* NiV2F12 (nickel vanadium fluoride) (P-1), ultrathin sheet, 2L: PBEsol+DMFT largest long-lived d-shell local moment in the paramagnetic state 1.892 Bohr magnetons, highest instantaneous on-site magnetic moment of the d electrons 1.922 Bohr magnetons
* Sc-Fe-Ga compound ScFe4Ga (F-43m): GGA-PBEsol density of states within about 0.4 eV of the Fermi energy 0.843 states/eV per atom, spin polarisation of the electronic states near the Fermi level -7.22 %, largest on-site spin moment 1.653 Bohr magnetons
* D019 trititanium aluminide, Ir(Al) center, sublattice concentration 1/6: r²SCAN energy of substitution 0.0 eV
* Sc-Zr compound ScZr8, slab cut parallel to the (001) plane, thickness ~9 Å, Hf replacing the outermost Sc atoms: GGA-PBEsol WF 4.0 eV
* Mn2Rh3Sb (manganese rhodium antimonide) (P-3m1), (10-10) surface, slab thickness = 11.3 Å: HSE density of states within about 0.2 eV of the Fermi energy 0.286 states/eV per atom, spin polarisation of the electronic states near the Fermi level -5.91 %, largest on-site spin moment 4.428 Bohr magnetons
* Ti3PtO (titanium platinum oxide) (I4/mcm): SevenNet-l3i5 (machine-learned potential) heat of formation -1.5 eV per atom
* Sn2Pb2Se3Te (Pmmm), Ga(Sn) center, sublattice concentration 1/8: MS2 (remark: doubtful: it includes the strain energy of another functional's geometry) energy of substitution 0.5 eV
* Nb5W3 (P4/mmm): rMS-RPBEl density of states within about 0.4 eV of the Fermi energy 0.916 states/eV per atom
* TiVO4 (C2221), (110) surface, 13.8 Å film: GGA-PBEsol WF 5.1 eV
* Ca3LaTi4O12 (calcium lanthanum titanium oxide) (Pm), Sc(Ti) center (site 2 of 2), sublattice concentration 1/8: HSE density of states within about 0.4 eV of the Fermi energy 0.111 states/eV per atom
* AlB2 (aluminum diboride), slab cut parallel to the (11-20) plane, thickness ~8 Å, Cd replacing the outermost Al atoms: WC WF 4.4 eV
* Ca2Mn2P2N (C2/m): GGA-PBEsol (remark: without LO-TO splitting) highest phonon wavenumber at q = 0 (without LO–TO splitting) 830 cm^-1
* Ca-Ir compound Ca4Ir (Pm-3m), neutral V(Ir) center, periodic cell with 40 atoms: r²SCAN density of states within about 0.4 eV of the Fermi energy 0.656 states/eV per atom
* Rh-Co-Ru-Ti compound Rh3Co2Ru2Ti (Pmm2): GGA-PBEsol density of states within about 0.4 eV of the Fermi energy 1.135 states/eV per atom, spin polarisation of the electronic states near the Fermi level -4.99 %, largest on-site spin moment 1.514 Bohr magnetons, energy of mixing ΔE_mix (reference states: Rh3Co4Ti and Rh3Ru4Ti, both in space group Pmm2) 36.45 meV per atom
* BaTeI (Immm), (010) surface, slab thickness = 9.7 Å: HSE12 computed bandgap energy 2.3 eV
* Zr-Pd-Hg compound ZrPd3Hg4 (I4/mmm): r²SCAN density of states within about 0.4 eV of the Fermi energy 0.772 states/eV per atom, Voigt–Reuss–Hill shear modulus 21.89 GPa, VRH Young's modulus 61.73 GPa, νH 0.410, polycrystalline longitudinal sound velocity 3.280 km s⁻¹, aggregate shear-wave velocity VS 1.283 km s⁻¹
* InAlTe3 (indium aluminum telluride) (R3m): HSE06+D3(BJ) (remark: doubtful: it includes the strain energy of another functional's geometry) heat of formation -0.4 eV per atom
* Fe5Co6Si (iron cobalt silicide) (Immm), neutral V(Co) center (14-fold site), 24 atoms per supercell, pure elements as reference: r²SCAN defect formation energy 1.7 eV
* Sr8SnPbO12 (strontium tin lead oxide) (R-3): LDA atomic volume 15 Å³ per atom
* Ca3PClI2 (P4/mmm): GGA-PBEsol harmonic mean of the directional hole effective masses 0.314 m₀, Voigt–Reuss–Hill shear modulus 22.96 GPa, VRH Young's modulus 57.03 GPa, C11 90.68 GPa, C12 14.91 GPa, C13 9.85 GPa
* CdCl2, sheet: GGA-PBEsol IP 7.9 eV
* NbS2H (R3m): r2SCAN+D3(BJ) heat of formation -1.0 eV per atom
* Ca3YZr2N6, (010) film, about 10 Å thick ({11-20} on the underlying hexagonal axes), with Sr for the outermost Ca: GGA-PBEsol density of states within about 0.2 eV of the Fermi energy 0.576 states/eV per atom
* RuIrO4 (I41md), (100) surface, 9.5 Å film: r2SCAN+rVV10 WF 5.8 eV